Simulation summary

According to ωB97M-V//r²SCAN+rVV10, the reaction Hf(HCOO)4* → Hf vacancy + Hf(HCOO)4(g) at a top Hf atom (originally bonded to already come out onto the surface, 6.3 Å from its site, and has 6 F) on fluorinated (1̄11) surface of monoclinic HfO₂ with 18.3 F atoms per nm² (on a reconstructed surface, cell area 1.31 nm²) (remark: not checked against measurements; the surface has many rebuilt forms, and lower ones may exist; the surface is metastable, as it has a lower form) has a desorption energy of the etch product of 4.78 eV.

At the rev-vdW-DF2//r²SCAN+rVV10 level, the reaction SnH2* + 2 F* → Sn vacancy + SnH2F2(g) at a top Sn atom (originally bonded to 5 O and 1 F) on rutile SnO₂(110) fluorinated to a coverage of 9.3 F atoms/nm² (surface unit cell of 1.29 nm²) (remark: not checked against measurements; a state may be metastable; sensitive to the slab's thickness) shows a desorption energy of the etch product of 2.55 eV.

According to ωB97M-V//r²SCAN+rVV10, the reaction Al(NH3)* + 3 F* → Al vacancy + AlF3(NH3)(g) at a top Al atom (originally bonded to 5 F) on α-AlF3(01-12) at its fivefold site (1.92 nm² cell) (remark: not checked against measurements) has a desorption energy of the etch product of 6.09 eV.

According to r²SCAN+rVV10, the reaction Al(Me2amd)3* + 3 H* (on O) → Al vacancy holding 3 H + Al(Me2amd)3(g) (Me2amd = N,N'-dimethylacetamidinate) at a top Al atom (originally bonded to 3 O) on clean surface of amorphous Al₂O₃ (surface unit cell of 1.11 nm²) (remark: not checked against measurements; a state may be metastable; crowded by its periodic images; one patch of a glass that a learned potential made) has a desorption energy of the etch product of 3.03 eV.

At the HSE06-D3(BJ)//r²SCAN+rVV10 level, the reaction Hf(HCOO)* + 3 F* → Hf vacancy + HfF3(HCOO)(g) at a top Hf atom (originally bonded to already come out onto the surface, 6.3 Å from its site, and has 6 F) on fluorinated (1̄11) surface of monoclinic HfO₂ with 18.3 F atoms per nm² (on a reconstructed surface, cell area 1.31 nm²) (remark: not checked against measurements; the surface has many rebuilt forms, and lower ones may exist; the surface is metastable, as it has a lower form) shows a desorption energy of the etch product of 2.90 eV.

According to ωB97M-V//r²SCAN+rVV10, the reaction La(dmae)* + 2 F* → La vacancy + LaF2(dmae)(g) (dmae = 2-dimethylaminoethoxide) at a top La atom (originally bonded to 9 F) on LaF₃(0001) (surface unit cell of 1.33 nm²) (remark: not checked against measurements) has a desorption energy of the etch product of 6.82 eV.

At the rev-vdW-DF2//r²SCAN+rVV10 level, the reaction Ga(CO)* + 3 F* → Ga vacancy + GaF3(CO)(g) at a top Ga atom (originally bonded to 3 F and 2 O) on fluorinated β-Ga2O3(010), with 11.6 F per nm² (1.37 nm² cell) (remark: not checked against measurements; the surface is metastable, as it has a lower form) shows a desorption energy of the etch product of 4.18 eV.

According to rev-vdW-DF2//r²SCAN+rVV10, the reaction Zr(CF3COO)* + 3 F* → Zr vacancy + ZrF3(CF3COO)(g) at a top Zr atom (originally bonded to 6 F) on β-ZrF₄(100) slab (surface unit cell of 1.54 nm²) (remark: not checked against measurements) has a desorption energy of the etch product of 3.11 eV.

At the rev-vdW-DF2//r²SCAN+rVV10 level, the reaction Zn(THF)2* + 2 F* → Zn vacancy + ZnF2(THF)2(g) at a top Zn atom (originally bonded to 4 F and 1 O) on fluorinated wurtzite ZnO(10-10), with 11.9 F per nm² (1.34 nm² cell) (remark: not checked against measurements; the surface is metastable, as it has a lower form) shows a desorption energy of the etch product of 2.59 eV.

At the rev-vdW-DF2//r²SCAN+rVV10 level, the reaction Al(hfac)2* + F* → Al vacancy + AlF(hfac)2(g) at a top Al atom (originally bonded to 4 F and 2 O) on a-AlOF (on a reconstructed surface, cell area 1.39 nm²) (remark: not checked against measurements; a state may be metastable; one site of one small amorphous model) shows a desorption energy of the etch product of 3.30 eV.

According to RPBE//r²SCAN+rVV10, the reaction Hf(CH3)4* → Hf vacancy + Hf(CH3)4(g) at a top Hf atom (originally bonded to 6 F) on a-HfOF₂ (surface unit cell of 1.39 nm²) (remark: not checked against measurements; one site of one small amorphous model) has a desorption energy of the etch product of -0.62 eV.

According to HSE06-D3(BJ)//r²SCAN+rVV10, the reaction Zr(hfac)2* + 2 F* → Zr vacancy + ZrF2(hfac)2(g) at a top Zr atom (originally bonded to 6 F) on β-ZrF4(100) (1.54 nm² cell) (remark: not checked against measurements; crowded by its periodic images) has a desorption energy of the etch product of 2.96 eV.